Simulation summary

Task: estimate the rev-vdW-DF2 result for SnWTe₄ in P2/m.
Answer: energy of formation 0.01 eV/atom

Task: estimate the DFT (PBE) result for Y₂PtZn in P4/mmm (+0.5% biaxial strain in the (001) plane) (remark: without LO-TO splitting).
Answer: top optical phonon 182 cm-1

Q: What does HSE06@PBE give for Ga₅AlAs₆ in Cm (-1% biaxial strain in the (001) plane)?
A: The calculated smallest direct gap is 1.397 eV.

Task: estimate the r2SCAN meta-GGA result for HfW in Pm-3m.
Answer: energy of formation 0.22 eV/atom

Task: estimate the DFT (PBEsol) result for ordered AlP₀.₅As₀.₅ in P-4m2 (remark: without LO-TO splitting).
Answer: top optical phonon 437 cm-1

Q: What does PBE+U give for Na₂Re₂NiO₇ in Cmcm?
A: The lattice constant a is 19.33 Å, the lattice constant b is 5.620 Å and the lattice constant c is 5.600 Å.

Task: estimate the DFT (PBE) result for ZrNb₅N₆ in C2/m.
Answer: density of states within about 0.4 eV of the Fermi level 0.401 states/eV per atom

Q: What does PET-MAD-S 1.6 (machine-learned potential) give for Hf₄TiC₂N₃ in R3m?
A: The energy of formation is -1.63 eV/atom.